Computed values

Crystal, Space group, Case, Functional, Mean transverse strain [%]
VCaSrO4, I4mm, -2.4% [001] uniaxial strain, PBEsol, 0.717
rutile nickel fluoride, P4_2/mnm, +0.8% [110] uniaxial strain, PBEsol, -0.169
BaCs4Br6, R-3c, +3.6% [11-20] uniaxial strain, PBE, -1.009
Ti2ZrHf2N5, R-3m, -1.5% [0001] uniaxial strain, PBE, 0.445
Al2Sc5N7, R-3m, +2% [0001] uniaxial strain, PBE, -0.298
Al2LuYO6, P-3m1, +1.2% [0001] uniaxial strain, r2SCAN, -0.454
Au5Sr, P6/mmm, -0.75% [0001] uniaxial strain, PBE, 0.325
Ru2Ba3O7, I4/mmm, +1% [001] uniaxial strain, PBEsol, -0.323
AlGaScN3, I4mm, +3% [110] uniaxial strain, PBE, -0.776
Co6FeMn, P4/mmm, -2.4% [110] uniaxial strain, LDA, 0.568
RuIn3, P42/mnm, -3% uniaxial strain along [110], PBE, 0.926
2H-silicon carbide, -, -0.5% [0001] uniaxial strain, r2SCAN, 0.037
Ga4PAs3, R3m, -3% uniaxial strain along [0001], PBE, 0.565
NbFe3Li3O8, R-3m, -1.5% [0001] uniaxial strain, PBE, 0.197
NbHfO4, P-4m2, +2.4% [001] uniaxial strain, PBEsol, -0.269
Mn2Na2AsSb, P4mm, +1.2% [110] uniaxial strain, PBEsol, -0.252
AlIn2As3, I-4m2, -2% [110] uniaxial strain, r2SCAN, 0.705
CdSnSb2, R3m, +1.5% uniaxial strain along [1-100], PBEsol, -0.570
NbMo2TiS8, P3m1, -2% [1-100] uniaxial strain, PBE+D3(BJ), 0.432
CuAlTe2, I-42d, -2.4% uniaxial strain along [110], PBE, 0.678
chalcopyrite MgSiN2, I-42d, -0.8% uniaxial strain along [001], PBE, 0.303
Mg4ZnO5, R-3m, -1% uniaxial strain along [0001], PBEsol, 0.197
ReTiSi, P-62m, +3% [0001] uniaxial strain, PBE, -0.717
Al5N2PAs2, R3m, -0.8% [0001] uniaxial strain, PBE, 0.234